Computed values

Formula & Space group & System & Theory & Result \\
\hline
NaIrS₂ & P-3m1, #164 & - & HSE06 & calculated band gap 2.23 eV \\
ordered In₀.₂₅Al₀.₇₅N & Amm2, #38 & (001)-plane biaxial strain: -1.5% & PBEsol & volume 11.5 Å³ per atom \\